Calculations on the (201) surface of Sr4SeS3 (space group C2/m) (ending in half a plane of Se over Sr, from the bulk band edges) with HSE06 hybrid DFT yield a valence band maximum below the vacuum level of 5.57 eV. Calculations on the beta-lanthanum scandium borate(10-11) surface (space group R32, no. 155) (O-terminated, with O and Sc beneath, from the bulk band edges) with r2SCAN meta-GGA yield a valence band maximum below the vacuum level of 6.96 eV.